Simulation summary

According to r2SCAN+rVV10, the etch step (*O)3SiF + H(g) → (*O)2SiF• + *OH (H• breaking the Si-O back bond, from the O side) on (101) surface of α-cristobalite SiO2 with 4.9 fluorine atoms per square nanometer (1.63 nm² cell) has a highest occupied level of the slab (before the step, relative to vacuum) of -9.39 eV, a lowest unoccupied level of the slab (before the step, relative to vacuum) of -2.33 eV and a change in the cell's outward dipole (at the transition state, from the surface before the step) of 0.04 e Å.